Task: estimate the DFT (LDA) result for AlGa₅N₆ (space group No. 8).
Answer: electron effective mass m* 0.19 m_e

Task: estimate the GLLB-SC result for PbSi₉ (space group No. 82).
Answer: electron effective mass m* 0.27 m_e

Q: What does DFT-PBEsol give for HfSiC₂ (space group No. 186) (-1.6% biaxial strain in the (0001) plane) (remark: doubtful)?
A: The electron effective mass m* is 0.28 m_e.

Task: estimate the DFT-PBEsol result for ordered Mg₀.₇₅Cd₀.₁₂₅Zn₀.₁₂₅O (space group No. 123) (-1% uniaxial strain along [001]).
Answer: electron effective mass m* 0.27 m_e

Q: What does r²SCAN+rVV10 give for KBiSn₂O₆ (space group No. 38)?
A: The electron effective mass m* is 0.31 m_e.

Q: What does DFT-PBE give for ordered CsSrCl₁.₅Br₁.₅ (space group No. 115)?
A: The electron effective mass m* is 0.40 m_e.

Task: estimate the mBJ result for rutile SnO2 (space group P42/mnm).
Answer: electron effective mass m* 0.27 m_e
Measurements on SnO2 (P42/mnm) find an electron mass of 0.3 m_e (density-of-states).

Q: What does AM05 give for GaAl₆SbAs₆ (space group No. 8) (remark: doubtful)?
A: The electron effective mass m* is 0.33 m_e.

Task: estimate the DFT-PBEsol result for Pb3ZrTi2O9 (space group Pm) (+2.25% biaxial strain in the (001) plane) (remark: doubtful).
Answer: electron effective mass m* 1.03 m_e

Task: estimate the DFT-PBEsol result for ordered MgS₀.₈Se₀.₂ (space group No. 8).
Answer: electron effective mass m* 0.24 m_e

Q: What does DFT-PBEsol give for cubic strontium nickel tungstate (space group No. 225) (remark: doubtful)?
A: The electron effective mass m* is 0.65 m_e.

Task: estimate the DFT (LDA) result for a sheet of PbSe (-2% biaxial strain in its plane).
Answer: electron effective mass m* 0.09 m_e

Task: estimate the DFT-r2SCAN result for ordered Hf₀.₅Zr₀.₅O₂ (space group No. 59) (+0.75% biaxial strain in the (001) plane).
Answer: electron effective mass m* 0.97 m_e

Q: What does mBJ give for LuAl₃O₆ (space group No. 146)?
A: The electron effective mass m* is 0.42 m_e.

Task: estimate the GLLB-SC result for ScYAl₂O₆ (space group No. 164).
Answer: electron effective mass m* 0.47 m_e

Task: estimate the GLLB-SC result for cubic perovskite lead metastannate (space group No. 221).
Answer: electron effective mass m* 0.30 m_e

Task: estimate the DFT-PBEsol result for gallium niobate (space group No. 10).
Answer: electron effective mass m* 0.54 m_e

Q: What does r²SCAN+rVV10 give for PbZnS₂ (space group No. 186)?
A: The electron effective mass m* is 0.33 m_e.

Task: estimate the mBJ result for Pb₂ZrSnO₆ (space group No. 25) (+0.75% uniaxial strain along [100]).
Answer: electron effective mass m* 0.39 m_e

Q: What does revPBE+D3(BJ) give for Li₄PCl (space group No. 166) (-1% biaxial strain in the (0001) plane)?
A: The electron effective mass m* is 0.37 m_e.

Task: estimate the SCAN result for Cu₂PbO₂ (space group No. 15) (-2.25% biaxial strain in the (010) plane, other dimensions held).
Answer: electron effective mass m* 0.38 m_e

Q: What does GFN1-xTB (tight binding) give for bronze-phase titanium dioxide (+1.5% uniaxial strain along [010]) (remark: doubtful)?
A: The electron effective mass m* is 2.53 m_e.
In the lab, unstrained TiO2 (anatase, I41/amd) shows an electron mass of 1 m_e (smallest effective mass, slightly oxygen-deficient).

Task: estimate the mBJ result for YSc₃InN₅ (space group No. 8).
Answer: electron effective mass m* 0.47 m_e

Q: What does DFT-PBE give for SrCa2F6 (space group P-3m1)?
A: The electron effective mass m* is 0.54 m_e.

Task: estimate the PBEsol+SOC result for CsKMgTe2 (space group P-4m2).
Answer: electron effective mass m* 0.24 m_e

Q: What does DFT-PBE give for Zn₂SnHfO₆ (space group No. 146)?
A: The electron effective mass m* is 0.28 m_e.

Q: What does DFT-r2SCAN give for Al2GeSiO7 (space group Cm) (+0.5% biaxial strain in the (001) plane)?
A: The electron effective mass m* is 0.45 m_e.

Q: What does rSCAN give for Mg₂CdIn₂SiO₈ (space group No. 8) (+1.6% biaxial strain in the (001) plane)?
A: The electron effective mass m* is 0.29 m_e.

Task: estimate the WC result for ordered Cd₀.₅Zn₀.₅In₂O₄ (space group No. 216) (at 20 GPa).
Answer: electron effective mass m* 0.20 m_e

Q: What does GFN1-xTB (tight binding) give for SnSi7C8 (space group P3m1) (-2.4% biaxial strain in the (0001) plane)?
A: The electron effective mass m* is 0.82 m_e.

Q: What does DFT-PBEsol give for SrSnO2 (space group P21/m) (+0.75% shear strain between [001] and [010])?
A: The electron effective mass m* is 0.95 m_e.

Q: What does PBE+D4 give for ordered CsCl₀.₂₅Br₀.₇₅ (space group No. 65)?
A: The electron effective mass m* is 0.33 m_e.